DFT results

1. SrCa$_5$Zn$_6$ (No. 12): GAM density of states within about 0.4 eV of the Fermi level 0.687 states/eV per atom
2. TiMoGe4 (Pmn21): PET-OMAD-S (machine-learned potential) energy of mixing from TiGe2 and MoGe2 in the Pnma structure 22.29 meV/atom
3. Ca$_2$VO$_3$ (No. 12), neutral missing Ca atom, supercell size: 48 atoms: r²SCAN+D3(BJ)-ATM (remark: doubtful) net spin moment of the cell 0.103 μB, largest spin moment on one atom 2.257 μB
4. Sn$_6$Sb$_2$TeSe$_3$ (No. 2), neutral native Sb interstitial, vs. pure elements, 36 atoms/cell: DFT (r2SCAN) (remark: doubtful) defect formation energy 1.00 eV
5. MnFeGe (010) (No. 59), d$_{slab}$ = 5.7 Å: DFT (LDA) density of states within about 0.2 eV of the Fermi level 1.148 states/eV per atom, spin polarisation near the Fermi level -44.22 %, largest spin moment on one atom 3.426 μB
6. Ag3Zn2Al6 (R-3m), Ga substituting for Al (next to 9 Al and 3 Zn), 1 in 24: DFT (r2SCAN) density of states within about 0.4 eV of the Fermi level 0.310 states/eV per atom
7. Mg$_4$Pd$_3$ (No. 148), neutral interstitial H, supercell size: 28 atoms: v2-sregTM density of states within about 0.4 eV of the Fermi level 0.366 states/eV per atom
8. CsMnTe$_2$ (No. 2), neutral missing Te atom (8-fold site), supercell size: 32 atoms: DFT (PBEsol) (remark: doubtful: the moment doesn't fit the electron count, so bands are partly filled on this k-mesh) net spin moment of the cell 1.533 μB, largest spin moment on one atom 3.828 μB
9. BaMnO$_3$ (No. 160), neutral missing Mn atom (site 3 of 3), supercell size: 30 atoms: optPBE-vdW net spin moment of the cell 5 μB, largest spin moment on one atom 2.487 μB
10. Ga2Al6N7P (P3m1), Zn substituting for Ga (next to 1 N), 12.5% Zn: hybrid DFT (HSE06) density of states within about 0.4 eV of the Fermi level 0.033 states/eV per atom
11. CsClF6 (R-3), (11-20) surface, 15.8 Å film: DFT (PBEsol) ionization potential 7.98 eV
12. Ti$_6$Mo$_2$Al$_3$Co (No. 65): DFT (r2SCAN) mean distance from Co to its 8 nearest neighbours 2.666 Å